Calculated properties

| crystal | symmetry | method | result | experiment |
|---|---|---|---|---|
| InSbSe₂Te | R3m | SevenNet-l3i5+D3(BJ) (machine-learned potential) | Voigt–Reuss–Hill shear modulus 14.04 GPa; Hill Young's modulus EH 36.81 GPa; elastic stiffness constant C11 69.33 GPa; elastic stiffness constant C12 37.53 GPa; elastic stiffness constant C13 22.36 GPa; elastic stiffness constant C33 29.27 GPa | - |
| Ti₆AlSiC₄ | P6̄m2 | r2SCAN | a-axis length 3.069 angstrom; cell parameter along the c axis 18.14 angstrom; crystal density 4.380 g/cm^3; nearest-neighbor distance averaged over all atoms 2.216 angstrom; shortest Si nearest-neighbour distance 2.700 angstrom; longest Si–neighbour distance in the first coordination sphere 2.700 angstrom | Ti3Si0.5Al0.5C2 (alloy, P63/mmc): density = 4.35 g/cm³ (polycrystal, 298 K) |